r2SCAN meta-GGA predicts that a Si dangling bond (backed by three Si, a centre of the Pb family) near the interface of SiO$_2$/Si(110) interface (d$_{int}$ = 1.0 Å (in Si, from interface #1)) (remark: one site in one model; the same calculation in HSE06 failed its lab check) has a thermodynamic charge-state transition energy (0/-1) from the top of the silicon valence band of 0.66 eV.

B2GP-PLYP-D3(BJ)//ωB97X-D3(BJ) predicts that the gas-phase dissociation InH2(OEt) → InH(OEt) + H (remark: not checked against measurements) has a bond strength (BDE, 0 K) of 2.84 eV.

r2SCAN meta-GGA predicts that tetragonal (P42/nmc) HfO2 with Sc on 12.5% of the cation sites and Nb on 12.5% of the cation sites (stress-free, one quasi-random Hf24Sc4Nb4O64 cell) (remark: the same calculation in r2SCAN+rVV10 missed its lab check) has an energy difference from the polar Pca2_1 phase, E − E(Pca2_1) of 55.5 meV per formula unit.

rev-vdW-DF2//PBE0-D3(BJ) predicts that the gas-phase reaction Al(CH3CH(CH2)CH3)3 → AlH(CH3CH(CH2)CH3)2 + CH3C(CH2)CH3 (remark: the same calculation in ωB97M-V missed its lab check on main-group barriers; the saddle lies below the separated products) has a ΔH‡ at 298 K for one step of 82.2 kJ mol⁻¹.

transition-state theory on r²SCAN+rVV10 predicts that one H2O molecule in vitreous Si$_2$N$_2$O (single-cell bottleneck in a ring containing 7 silicon, 6 nitrogen and 1 oxygen atoms, center-to-nearest-atom distance 0.96 Å in the pristine glass, closest approach 1.38 Å between H and O) (remark: not checked against measurements; a learned potential made the glass; may hold only below about 10^2 Pa; for the intact gas, which may also react with the glass; uncertain by an order of magnitude or more; a real film may be far more permeable) has a base-10 logarithm of the gas permeability of that cell in mol/(m·s·Pa) at 25 °C in the dilute limit of -63.2.

ωB97M(2) with measured sublimation enthalpies gives the reaction Mo(N(CH3)2)4(g) + 2 N2H4(g) → Mo(s) + 8 HCN(g) + 12 H2(g) (remark: the same calculation in ωB97M-V missed its lab check) a Δ$_r$H(298 K) of 8.26 eV.

r²SCAN+rVV10 gives an inhibitor layer of hexamethyldisilazane (bound by SiMe3(NHSiMe3) → Si2C6H18N* + ½ H2) on clean (110) surface of tungsten (lateral cell area 1.48 nm², 0.7 molecules per square nanometre) an average carbon–tungsten distance for the bonds that attach the adsorbate to the surface of 2.35 Å, an average nitrogen–tungsten distance for the bonds that attach the adsorbate to the surface of 2.38 Å, a mean net Bader charge of the largest adsorbed fragment per molecule of -0.63 e and a change in the cell's dipole moment from the uninhibited surface (positive if its positive end points outward) of 1.00 e Å.

PBEsol on rescaled r²SCAN geometries predicts that a free-standing [111] nanowire (d = 0.56 nm) of rhodium metal in #225 (12-atom repeat unit) (remark: a lower magnetic state may have been missed) has a largest local magnetic moment on any atom of 0.82 μ_B, a lowest site magnetic moment (largest moment taken as positive) of 0.56 μ_B and a signed sum of atomic magnetic moments in the 12-atom cell of 8.46 μ_B.

CCSD(T)//ωB97X-D3(BJ) predicts that the gas-phase DEA reaction e⁻ + SbI → Sb⁻ + I (remark: not checked against measurements) has a 0 K thermochemical threshold energy of 0.92 eV.

CCSD(T)//PBE0-D3(BJ) predicts that the gas-phase reaction AlCl3 → AlCl2 + Cl (remark: not checked against measurements) has a bond dissociation enthalpy (BDE) at 298 K of 479.2 kJ mol⁻¹.

r²SCAN+rVV10 predicts that the reaction B-O + H2O → B-OH + H-O of one molecule with one B-O bond in borosilicate glass with an atomic ratio B:Si = 4:15 (modeled as Si$_{30}$B$_8$O$_{72}$) (at one 1.36 Å bond picked for a low transition state, with the attacked B bonded to 3 O, and the leaving O to 1 B and 1 Si at an angle of 141° to the bond, at the transition state) (remark: the glass is a bond-switching model) has a Bader charge on B at the site of attack of 2.44 e, a Bader charge on the leaving O atom of -1.54 e, a Bader charge q of the O from the incoming molecule of -1.36 e and a net atomic charge of the transferred H from Bader analysis of 0.65 e.

r2SCAN meta-GGA gives a freestanding 0.32 nm (11$\bar{2}$0) film of palladium silicide in #189 (thickness: 5 atomic layers, non-equivalent faces, top termination: Pd, cut 0.44 Å above the next Pd layer) a g(E$_F$), electronic density of states per atom at the Fermi level of 0.446 states/(eV atom).

transition-state theory on rev-vdW-DF2//r²SCAN+rVV10 gives the reaction O-H* + RuCp2 → O-Ru(C5H5)* + CpH (RuCp2 = bis(cyclopentadienyl)ruthenium) on β-phase Si$_3$N$_4$(0001) covered by 6.0 OH and 6.0 NH per nm² (1.50 nm² supercell, gas pressure 10 Pa) (remark: this method missed its lab check on sticking probabilities; the slab has a lower form) a log10 of the net rate per site in s⁻¹ at 150 °C, for this reaction in the absence of competing ones of -18.3, a log10 of the net rate per site in s⁻¹ at 250 °C, for this reaction in the absence of competing ones of -13.8, a log10 of the net rate per site in s⁻¹ at 350 °C, for this reaction in the absence of competing ones of -10.8 and a log10 of the net rate per site in s⁻¹ at 450 °C, for this reaction in the absence of competing ones of -8.8.

ωB97X-D3(BJ) predicts that gaseous Mo(NMe2)⁺ (quintet, cation of: (dimethylamido)molybdenum) has a Mo Hirshfeld charge of 0.77 e, a net Hirshfeld charge on the dimethylamide ligand of 0.23 e, a Hirshfeld ρ$_s$(Mo) of 4.12 and a Hirshfeld spin population on the dimethylamido ligand of -0.12.

DFT-LDA predicts that a parallel bilayer of SnS2 on HfS2 midway between AbC AbC and AbC BcA stacking (anion positions in capital letters, lowest plane first, strained to remove the lattice mismatch) (remark: not checked against measurements) has an E − E(AbC AbC) of 24.90 meV per unit cell, a perpendicular distance between facing atomic planes of neighbouring layers of 2.966 Å and an electrostatic potential of the top vacuum region relative to the bottom one of -21.3 mV.

ωB97M-V/SMD//B3LYP-D4 with no outer waters gives aqueous [Fe(H2P2O7)(H2O)4]⁺ (octahedral, sextet, ligand bound by 2 phosphoryl O, protonated at phosphoryl O ×2; ligand, in any protonation state: pyrophosphate) a Wiberg bond order from Fe to the ligand's phosphoryl O of 0.37, a lowest Fe–O(H2O) WBI of 0.22 and a highest WBI among the Fe–H2O bonds of 0.23.